Simulation summary

## Sr2Ag2ZrSe4S (Cm)
SevenNet-0+D3(BJ) (machine-learned potential) results
B_0: 55 GPa